We ran r2SCAN+SOC on the Y2Ge3(001) surface (space group Immm, orthorhombic) (12.5 Å thick) and found that its density of states within about 0.2 eV of the Fermi level is 0.594 states/eV per atom.
When the (110) surface of Ti5MnRh4 (space group P4/mmm) (4.2 Å film) is calculated with hybrid DFT (HSE06) (remark: doubtful), the density of states within about 0.2 eV of the Fermi level is 0.542 states/eV per atom.
When the La3AuGa2(110) surface (space group P4/mmm, tetragonal) (5.3 Å thick) is calculated with DFT-PBEsol, the density of states within about 0.2 eV of the Fermi level is 1.153 states/eV per atom.
We ran hybrid DFT (HSE06) on a thin film exposing the (110) face of RuPtNi2Al2 (thickness of about 8 Å, with substitution of the outermost Al by Ge) and found that its density of states within about 0.2 eV of the Fermi level is 0.608 states/eV per atom.